Simulation summary

Si on P's site in zinc-blende InP (space group F-43m) was studied in DD-RSH-CAM, where its distance from the Si atom to its nearest neighbour, In (charge +1) equals 2.53 Å, its displacement of the Si atom from the lattice site (charge +1) equals 0.05 Å, its distance from the Si atom to its nearest neighbour, In (charge 0) equals 2.54 Å and its displacement of the Si atom from the lattice site (charge 0) equals 0.02 Å.